formula  space group  theory  density of states within about 0.2 eV of the Fermi level [states/eV per atom]  mean Fermi velocity [10⁵ m/s]
ordered Hf<sub>0.5</sub>Ti<sub>0.5</sub>N  P4/mmm, no. 123  AM05  0.389  7.721